Simulation summary

| compound | space group | case | method | remark | 295 K ordinary Hall coeff. (low field, B along a, − for electrons, + for holes) [×10⁻¹⁰ m³/C] | low-field ordinary Hall coefficient R_H at 295 K for B ∥ c [×10⁻¹⁰ m³/C] | direction-averaged ordinary low-field Hall coefficient R_H at 295 K (negative for electrons) [×10⁻¹⁰ m³/C] |
|---|---|---|---|---|---|---|---|
| intermetallic SrCd2Ga2 | I4/mmm | r2SCAN lattice parameters and atomic positions | HSE06 + Boltzmann transport with a constant mean free path | the same calculation in r2SCAN missed its lab check | 2.21 | 1.17 | 1.86 |